Relaxed structures from a DFT study of these cases:
- the reaction Hf* + F* + Hacac(g) → Hf(acac)* + HF(g) at a top Hf atom (originally bonded to 6 F) on HfF4(-111)
- the reaction Hf(acac)* + 3 F* → Hf vacancy + HfF3(acac)(g) at a top Hf atom (originally bonded to 6 F) on HfF4(-111)
- the reaction Hf* + 4 F* → Hf vacancy + HfF4(g) at a top Hf atom (originally bonded to 6 F) on HfF4(-111)
- the reaction Hf* + 4 F* + Hacac(g) → Hf vacancy + HfF3(acac)(g) + HF(g) at a top Hf atom (originally bonded to 6 F) on HfF4(-111)
- the etch reaction HfF4(s) + Hacac(g) → HfF3(acac)(g) + HF(g) of bulk HfF4 (C2/c)
- the reaction Hf* + F* + Sn(acac)2(g) → Hf(acac)* + SnF(acac)(g) at a top Hf atom (originally bonded to 6 F) on HfF4(-111)
- the reaction Hf* + 4 F* + Sn(acac)2(g) → Hf vacancy + HfF3(acac)(g) + SnF(acac)(g) at a top Hf atom (originally bonded to 6 F) on HfF4(-111)
- a top Hf atom (originally bonded to 6 F) carrying 1 acac (the surface has 1 F fewer) on HfF4(-111)

They can include metastable forms and reference structures, such as a clean host or a free molecule. Learned potentials proposed many of the starting structures, and made any amorphous part.

A slab (C5F155H7Hf39O2), relaxed in r2SCAN+rVV10 with the first 69 atoms held:
208
Lattice="12.5099 0 0 -5.5877 14.193 0 0 0 35" pbc="T T F"
F 2.806 2.562 6
F 9.289 7.303 6.003
F 3.25 12.025 6.001
F 7.399 2.317 6.46
F 1.357 7.042 6.458
F 7.832 11.774 6.458
F 9.179 4.508 6.99
F 3.135 9.234 7.002
F -2.896 13.965 7
Hf 2.873 1.562 7.592
Hf 9.352 6.297 7.591
Hf 3.318 11.026 7.593
F 4.962 1.694 7.654
F -1.068 6.424 7.657
F 5.406 11.157 7.656
F 10.967 2.08 7.878
F 4.935 6.812 7.878
F -1.099 11.543 7.879
F 0.926 1.595 8.066
F 7.404 6.326 8.066
F 1.37 11.058 8.068
Hf 6.797 2.468 8.224
Hf 0.766 7.2 8.225
Hf 7.242 11.93 8.226
F 5.95 4.295 8.403
F -0.084 9.026 8.404
F 6.392 13.757 8.407
F 2.838 3.26 8.813
F 9.318 7.992 8.816
F 3.283 12.723 8.813
F 7.476 0.687 8.967
F 1.449 5.42 8.967
F 7.925 10.15 8.967
F 8.323 3.148 9.326
F 2.291 7.88 9.329
F -3.742 12.61 9.329
F 3.163 0.768 9.55
Hf 11.789 1.54 9.489
F 9.638 5.498 9.549
Hf 5.758 6.271 9.489
Hf -0.275 11.001 9.49
F 3.607 10.232 9.551
F 9.937 0.584 9.859
F 3.909 5.311 9.859
F -2.126 10.045 9.86
F 5.786 2.323 10.029
F 0.604 3.093 10.028
F -0.245 7.053 10.029
F 7.082 7.824 10.027
F 6.231 11.78 10.029
F 1.05 12.554 10.03
F 10.603 3.17 10.136
F 4.571 7.9 10.135
F -1.461 12.632 10.136
F 0.861 0.434 10.394
F 7.336 5.162 10.395
F 1.303 9.893 10.395
Hf 2.266 4.192 10.596
Hf 8.743 8.924 10.597
Hf 2.71 13.655 10.597
F 3.833 2.986 11.087
Hf 9.09 4.203 11.057
F -2.197 7.72 11.088
Hf 3.058 8.934 11.057
F 4.281 12.452 11.087
Hf -2.975 13.665 11.057
F 6.87 0.623 11.476
F 0.838 5.354 11.476
F 7.316 10.086 11.477
F 11.547 1.486 11.615
F 5.509 6.217 11.615
F -0.53 10.936 11.623
F 4.399 0.5 11.703
F -1.628 5.227 11.687
F 4.84 9.964 11.701
F 7.499 3.021 11.784
F 1.458 7.761 11.787
F -4.57 12.489 11.788
Hf 5.533 2.192 12.039
Hf -0.501 6.921 12.039
Hf 5.98 11.65 12.05
F 9.229 0.401 12.238
F 3.197 5.13 12.242
F 1.701 3.048 12.296
F 8.18 7.774 12.286
F -2.843 9.859 12.25
F 2.148 12.499 12.292
F 2.078 0.619 12.649
F 9.874 3.013 12.582
F 3.835 7.738 12.58
F -2.202 12.465 12.583
F 8.552 5.338 12.653
F 2.522 10.071 12.657
F 5.466 4.085 12.853
F -0.583 8.807 12.885
F 5.911 13.547 12.86
Hf 10.634 1.266 13.445
F 3.923 2.251 13.424
F -2.107 6.946 13.402
F 4.364 11.715 13.428
Hf 4.604 5.995 13.453
Hf -1.442 10.72 13.466
F 0.118 1.553 13.845
F 6.295 1.586 13.82
F 0.275 6.32 13.82
F 6.592 6.289 13.833
F 6.73 10.992 13.815
F 0.557 10.992 13.851
Hf 2.057 2.115 14.173
Hf 8.534 6.855 14.159
Hf 2.497 11.567 14.176
F 8.711 1.541 14.306
F 2.691 6.272 14.321
F -3.356 10.998 14.344
F 1.419 4.05 14.514
F 7.891 8.773 14.518
F 1.837 13.497 14.499
F 10.744 2.782 14.932
F 4.714 7.525 14.932
F -1.314 12.259 14.924
F 2.69 0.243 14.989
F 9.178 4.976 15.008
F 3.15 9.697 15.002
F 10.73 0.139 15.163
F 4.731 4.852 15.175
F -1.364 9.598 15.213
Hf 7.219 1.14 15.637
Hf 1.184 5.875 15.64
F 3.474 2.512 15.741
F -2.572 7.279 15.678
Hf 7.651 10.621 15.683
F 3.911 11.961 15.747
F 5.335 0.182 15.78
F -0.694 4.897 15.774
F 5.797 9.63 15.851
F 1.04 2.109 16.009
F 7.517 6.798 15.991
F 1.471 11.546 16.008
F 6.495 12.26 15.989
F 6.025 2.73 16.116
F -0.038 7.441 16.12
F 3.075 14.174 16.435
F 8.633 2.556 16.538
Hf 10.111 3.951 16.513
F 2.681 4.756 16.45
F 2.559 7.318 16.543
Hf 4.073 8.673 16.53
F -3.454 9.425 16.538
Hf -1.956 13.427 16.506
F -3.412 12.04 16.555
Hf 4.387 3.826 17.121
Hf -1.68 8.527 17.14
Hf 4.838 13.301 17.09
F 12.156 0.224 17.329
F 11.403 2.614 17.442
F 6.11 4.928 17.37
F 5.314 7.286 17.433
F 0.06 9.653 17.367
F -0.673 12.068 17.428
F 2.105 0.245 17.458
F 8.569 4.895 17.491
F 2.528 9.689 17.469
F 6.881 0.896 17.649
F 0.861 5.602 17.642
F 7.313 10.584 17.692
Hf 7.304 6.535 18.028
F 9.251 7.275 18.045
F 4.367 0.18 18.141
Hf 0.792 1.808 18.058
F 2.615 2.712 18.085
F -1.647 4.932 18.127
Hf 1.21 11.256 18.052
F 2.997 12.178 18.101
F 4.776 9.603 18.18
F 9.964 0.28 18.519
F 5.594 12.051 18.477
F 5.192 2.589 18.641
F 3.935 4.956 18.591
F -2.102 9.672 18.594
F -0.767 7.34 18.665
F 7.146 8.415 18.762
F 0.422 3.585 19.224
F 0.822 13.037 19.238
Hf 5.887 0.822 19.47
Hf -0.129 5.56 19.469
Hf 6.28 10.263 19.522
F 0.752 0.939 19.72
F 7.162 5.786 19.748
F 1.197 10.415 19.743
F 7.39 1.453 20.413
F 1.367 6.244 20.4
F 7.806 10.813 20.475
H 4.072 6.47 20.745
O 5.592 8.69 20.659
O 4.917 11.197 20.736
F 4.646 0.637 20.879
F -1.363 5.347 20.878
H 2.915 12.683 21.137
C 4.497 8.46 21.302
C 3.873 10.813 21.385
C 3.597 9.469 21.633
C 4.26 7.038 21.662
C 2.999 11.903 21.895
H 5.166 6.622 22.105
H 2.688 9.211 22.154
H 2.018 11.536 22.183
H 3.409 6.914 22.326
H 3.482 12.36 22.764

A slab (C5F155H7Hf39O2), relaxed in r2SCAN+rVV10 with the first 69 atoms held:
208
Lattice="12.5099 0 0 -5.5877 14.193 0 0 0 35" pbc="T T F"
F 2.806 2.562 6
F 9.289 7.303 6.003
F 3.25 12.025 6.001
F 7.399 2.317 6.46
F 1.357 7.042 6.458
F 7.832 11.774 6.458
F 9.179 4.508 6.99
F 3.135 9.234 7.002
F -2.896 13.965 7
Hf 2.873 1.562 7.592
Hf 9.352 6.297 7.591
Hf 3.318 11.026 7.593
F 4.962 1.694 7.654
F -1.068 6.424 7.657
F 5.406 11.157 7.656
F 10.967 2.08 7.878
F 4.935 6.812 7.878
F -1.099 11.543 7.879
F 0.926 1.595 8.066
F 7.404 6.326 8.066
F 1.37 11.058 8.068
Hf 6.797 2.468 8.224
Hf 0.766 7.2 8.225
Hf 7.242 11.93 8.226
F 5.95 4.295 8.403
F -0.084 9.026 8.404
F 6.392 13.757 8.407
F 2.838 3.26 8.813
F 9.318 7.992 8.816
F 3.283 12.723 8.813
F 7.476 0.687 8.967
F 1.449 5.42 8.967
F 7.925 10.15 8.967
F 8.323 3.148 9.326
F 2.291 7.88 9.329
F -3.742 12.61 9.329
F 3.163 0.768 9.55
Hf 11.789 1.54 9.489
F 9.638 5.498 9.549
Hf 5.758 6.271 9.489
Hf -0.275 11.001 9.49
F 3.607 10.232 9.551
F 9.937 0.584 9.859
F 3.909 5.311 9.859
F -2.126 10.045 9.86
F 5.786 2.323 10.029
F 0.604 3.093 10.028
F -0.245 7.053 10.029
F 7.082 7.824 10.027
F 6.231 11.78 10.029
F 1.05 12.554 10.03
F 10.603 3.17 10.136
F 4.571 7.9 10.135
F -1.461 12.632 10.136
F 0.861 0.434 10.394
F 7.336 5.162 10.395
F 1.303 9.893 10.395
Hf 2.266 4.192 10.596
Hf 8.743 8.924 10.597
Hf 2.71 13.655 10.597
F 3.833 2.986 11.087
Hf 9.09 4.203 11.057
F -2.197 7.72 11.088
Hf 3.058 8.934 11.057
F 4.281 12.452 11.087
Hf -2.975 13.665 11.057
F 6.87 0.623 11.476
F 0.838 5.354 11.476
F 7.316 10.086 11.477
F 11.55 1.494 11.614
F 5.513 6.219 11.619
F -0.528 10.941 11.62
F 4.4 0.501 11.701
F -1.63 5.23 11.693
F 4.839 9.964 11.701
F 7.5 3.02 11.785
F 1.459 7.759 11.786
F -4.567 12.487 11.785
Hf 5.533 2.192 12.039
Hf -0.501 6.922 12.041
Hf 5.98 11.65 12.047
F 9.23 0.407 12.233
F 3.199 5.13 12.241
F -2.841 9.862 12.246
F 1.703 3.047 12.297
F 8.181 7.777 12.295
F 2.152 12.51 12.303
F 9.875 3.018 12.585
F 8.553 5.346 12.646
F 3.832 7.737 12.576
F -2.198 12.468 12.584
F 2.08 0.617 12.651
F 2.521 10.073 12.656
F 5.912 13.55 12.844
F 5.467 4.083 12.855
F -0.575 8.812 12.871
Hf 10.636 1.27 13.438
F 3.926 2.247 13.427
F -2.108 6.963 13.415
F 4.369 11.713 13.431
Hf 4.605 5.997 13.454
Hf -1.438 10.721 13.46
F 0.12 1.554 13.843
F 6.299 1.578 13.818
F 0.274 6.318 13.822
F 6.596 6.276 13.846
F 0.557 11.011 13.844
F 6.744 11.005 13.807
Hf 2.059 2.115 14.174
Hf 8.534 6.845 14.172
Hf 2.5 11.561 14.18
F 8.714 1.536 14.308
F 2.691 6.269 14.32
F -3.349 10.997 14.338
F 1.424 4.05 14.516
F 7.888 8.768 14.521
F 1.845 13.494 14.532
F 10.745 2.773 14.935
F 4.713 7.527 14.92
F -1.321 12.253 14.929
F 2.682 0.239 14.997
F 9.183 4.964 14.982
F 3.143 9.7 15.005
F 10.748 0.122 15.142
F 4.724 4.848 15.175
F -1.331 9.587 15.194
Hf 7.218 1.139 15.637
Hf 1.191 5.879 15.643
F 3.469 2.51 15.743
F -2.569 7.248 15.713
Hf 7.655 10.605 15.666
F 3.908 11.971 15.746
F 5.322 0.184 15.78
F -0.688 4.893 15.778
F 5.781 9.643 15.796
F 1.035 2.113 16.009
F 7.517 6.81 16.011
F 1.476 11.525 16.012
F 6.512 12.245 16.003
F 6.024 2.721 16.112
F -0.034 7.44 16.117
F 8.706 0.03 16.448
F 8.617 2.575 16.539
Hf 10.109 3.957 16.506
F 2.677 4.755 16.461
F 2.563 7.329 16.538
Hf 4.089 8.681 16.533
F -3.398 9.453 16.489
Hf -1.96 13.418 16.511
F -3.428 12.037 16.567
Hf 4.391 3.825 17.121
Hf -1.666 8.54 17.131
Hf 4.853 13.306 17.062
F 12.162 0.225 17.305
F 11.394 2.608 17.445
F 6.119 4.916 17.361
F 8.59 4.942 17.45
F 5.315 7.271 17.399
F 0.093 9.633 17.355
F -0.669 12.056 17.421
F 2.104 0.245 17.468
F 2.566 9.7 17.493
F 6.874 0.857 17.642
F 0.858 5.617 17.649
F 7.314 10.426 17.67
Hf 0.791 1.812 18.054
F 2.613 2.706 18.093
F -1.652 4.922 18.132
Hf 7.275 6.539 18.061
F 9.154 7.386 18.07
Hf 1.216 11.249 18.062
F 2.98 12.2 18.097
F 4.363 0.155 18.156
F 4.844 9.592 18.159
F 5.574 11.979 18.394
F 10.011 0.212 18.567
F 5.199 2.568 18.63
F 3.947 4.946 18.591
F -2.062 9.714 18.566
F -0.818 7.324 18.659
F 6.919 8.27 19.072
F 0.422 3.585 19.22
F 0.804 13.015 19.259
Hf 5.887 0.807 19.471
Hf -0.146 5.554 19.468
Hf 6.331 10.322 19.545
F 0.704 0.932 19.713
F 7.266 5.628 19.705
F 1.218 10.379 19.739
F 8.04 10.399 20.323
F 7.42 1.405 20.392
F 1.337 6.264 20.399
O 5.08 9.262 20.771
F 4.657 0.657 20.893
F -1.367 5.309 20.882
O 5.774 11.789 20.866
H 2.648 8.114 21.018
H 4.199 13.978 20.977
C 4.045 9.628 21.458
C 4.667 11.995 21.487
C 3.777 10.958 21.772
C 3.149 8.53 21.895
C 4.397 13.4 21.886
H 3.741 7.721 22.325
H 2.876 11.183 22.322
H 5.291 13.831 22.34
H 2.394 8.87 22.6
H 3.546 13.486 22.557

A slab (C5F155H7Hf39O2), relaxed in r2SCAN+rVV10 with the first 69 atoms held:
208
Lattice="12.5099 0 0 -5.5877 14.193 0 0 0 35" pbc="T T F"
F 2.806 2.562 6
F 9.289 7.303 6.003
F 3.25 12.025 6.001
F 7.399 2.317 6.46
F 1.357 7.042 6.458
F 7.832 11.774 6.458
F 9.179 4.508 6.99
F 3.135 9.234 7.002
F -2.896 13.965 7
Hf 2.873 1.562 7.592
Hf 9.352 6.297 7.591
Hf 3.318 11.026 7.593
F 4.962 1.694 7.654
F -1.068 6.424 7.657
F 5.406 11.157 7.656
F 10.967 2.08 7.878
F 4.935 6.812 7.878
F -1.099 11.543 7.879
F 0.926 1.595 8.066
F 7.404 6.326 8.066
F 1.37 11.058 8.068
Hf 6.797 2.468 8.224
Hf 0.766 7.2 8.225
Hf 7.242 11.93 8.226
F 5.95 4.295 8.403
F -0.084 9.026 8.404
F 6.392 13.757 8.407
F 2.838 3.26 8.813
F 9.318 7.992 8.816
F 3.283 12.723 8.813
F 7.476 0.687 8.967
F 1.449 5.42 8.967
F 7.925 10.15 8.967
F 8.323 3.148 9.326
F 2.291 7.88 9.329
F -3.742 12.61 9.329
F 3.163 0.768 9.55
Hf 11.789 1.54 9.489
F 9.638 5.498 9.549
Hf 5.758 6.271 9.489
Hf -0.275 11.001 9.49
F 3.607 10.232 9.551
F 9.937 0.584 9.859
F 3.909 5.311 9.859
F -2.126 10.045 9.86
F 5.786 2.323 10.029
F 0.604 3.093 10.028
F -0.245 7.053 10.029
F 7.082 7.824 10.027
F 6.231 11.78 10.029
F 1.05 12.554 10.03
F 10.603 3.17 10.136
F 4.571 7.9 10.135
F -1.461 12.632 10.136
F 0.861 0.434 10.394
F 7.336 5.162 10.395
F 1.303 9.893 10.395
Hf 2.266 4.192 10.596
Hf 8.743 8.924 10.597
Hf 2.71 13.655 10.597
F 3.833 2.986 11.087
Hf 9.09 4.203 11.057
F -2.197 7.72 11.088
Hf 3.058 8.934 11.057
F 4.281 12.452 11.087
Hf -2.975 13.665 11.057
F 6.87 0.623 11.476
F 0.838 5.354 11.476
F 7.316 10.086 11.477
F 11.547 1.488 11.613
F 5.509 6.216 11.616
F -0.53 10.937 11.622
F 4.399 0.5 11.701
F -1.629 5.228 11.689
F 4.84 9.963 11.7
F 7.498 3.022 11.785
F 1.457 7.761 11.787
F -4.569 12.487 11.788
Hf 5.532 2.193 12.039
Hf -0.5 6.921 12.04
Hf 5.979 11.649 12.049
F 9.23 0.403 12.236
F 3.197 5.131 12.243
F -2.841 9.86 12.248
F 1.703 3.047 12.295
F 8.181 7.778 12.292
F 2.151 12.502 12.296
F 2.078 0.618 12.649
F 9.875 3.016 12.582
F 3.834 7.737 12.578
F -2.201 12.465 12.584
F 8.553 5.34 12.652
F 2.522 10.068 12.659
F 5.465 4.085 12.857
F -0.581 8.809 12.882
F 5.911 13.547 12.856
Hf 10.634 1.267 13.442
F 3.924 2.248 13.423
F -2.107 6.95 13.406
F 4.365 11.713 13.426
Hf 4.604 5.998 13.455
Hf -1.44 10.721 13.464
F 0.118 1.558 13.841
F 6.295 1.581 13.817
F 0.275 6.32 13.82
F 6.593 6.289 13.835
F 0.556 11 13.844
F 6.728 10.987 13.815
Hf 2.056 2.115 14.173
Hf 8.535 6.852 14.162
Hf 2.499 11.562 14.179
F 8.711 1.54 14.303
F 2.692 6.273 14.324
F -3.355 10.992 14.341
F 1.419 4.05 14.511
F 7.876 8.768 14.53
F 1.835 13.493 14.511
F 10.742 2.781 14.933
F 4.713 7.533 14.928
F -1.318 12.256 14.926
F 2.685 0.24 14.991
F 9.181 4.976 15.006
F 3.156 9.696 15.009
F 10.746 0.138 15.155
F 4.734 4.858 15.182
F -1.347 9.599 15.213
Hf 7.217 1.139 15.634
Hf 1.185 5.875 15.64
F 3.471 2.512 15.737
F -2.569 7.276 15.688
Hf 7.651 10.619 15.678
F 3.907 11.974 15.741
F 5.325 0.184 15.777
F -0.692 4.895 15.773
F 5.777 9.648 15.868
F 1.037 2.111 16.008
F 7.522 6.789 15.994
F 1.466 11.533 16.005
F 6.503 12.258 15.99
F 6.021 2.723 16.113
F -0.035 7.443 16.119
F 8.685 0.012 16.427
F 2.677 4.754 16.45
F 8.621 2.569 16.535
Hf 10.113 3.949 16.513
F 2.559 7.324 16.546
Hf 4.079 8.668 16.543
F -3.432 9.438 16.523
Hf -1.958 13.425 16.508
F -3.419 12.039 16.556
Hf 4.387 3.823 17.12
Hf -1.673 8.533 17.138
Hf 4.842 13.31 17.083
F 12.165 0.22 17.328
F 11.4 2.608 17.442
F 6.126 4.903 17.378
F 5.325 7.256 17.401
F 0.073 9.646 17.38
F -0.67 12.065 17.426
F 2.108 0.247 17.459
F 8.579 4.906 17.494
F 2.556 9.716 17.468
F 6.877 0.867 17.643
F 0.861 5.61 17.643
F 7.31 10.528 17.682
Hf 7.296 6.525 18.031
F 4.366 0.168 18.149
Hf 0.794 1.808 18.058
F 2.617 2.711 18.084
F -1.643 4.929 18.125
F 9.218 7.309 18.051
Hf 1.218 11.263 18.054
F 2.975 12.22 18.076
F 4.781 9.511 18.255
F 5.562 12.016 18.438
F 9.982 0.278 18.525
F 5.193 2.577 18.634
F 3.942 4.956 18.581
F -2.098 9.677 18.594
F -0.783 7.335 18.662
F 7.069 8.385 18.829
F 0.422 3.585 19.219
F 0.81 13.025 19.262
Hf 5.889 0.817 19.471
Hf -0.127 5.56 19.471
Hf 6.294 10.283 19.528
F 0.749 0.945 19.724
F 1.243 10.407 19.74
F 7.176 5.773 19.754
F 7.717 11.237 20.31
F 7.392 1.47 20.399
F 1.36 6.24 20.407
O 4.747 11.093 20.626
F 4.657 0.646 20.889
F -1.37 5.345 20.874
O 6.138 8.933 21.069
H 2.205 11.596 21.52
C 4.149 10.832 21.733
H 3.415 12.812 21.917
C 5.428 8.796 22.135
C 3.088 11.794 22.134
H 5.567 6.7 22.323
C 4.446 9.709 22.505
C 5.728 7.585 22.944
H 6.788 7.586 23.209
H 2.814 11.691 23.181
H 3.892 9.54 23.415
H 5.119 7.523 23.841
